{"formula": "adsorbate-free Si(001)-(2x1)", "case": "band of the Si-As stretch of AsH2 bonded to Si (mixed with the motion of the slab's own bonds; one mode per cell) at the reacting site after the step AsH3(g) → AsH2* + H* (at the two atoms of one dimer (bare Si and bare Sn)), computational cell 2.4 nm² in area", "xc": "rev-vdW-DF2", "remark": "not checked against measurements; the product may have lower forms; less sure, as it couples to atoms that were held", "infrared intensity per cell for polarization perpendicular to the surface [km/mol]": 1.2}